Formula	Space group	Functional	Remark	Result	experiment
calcium aluminum tantalum oxide (Ca$_2$AlTaO$_6$)	P2$_1$/c	RPBE	-	low-frequency dielectric constant 27.1	Ca(Al0.5Ta0.5)O3 (alloy, perovskite, P21/c): static permittivity 20 (ceramic, microwave frequency)
LiYF4	I41/a	r2SCAN+D3	the highest polar mode's	TO phonon frequency at Γ 464 cm⁻¹	-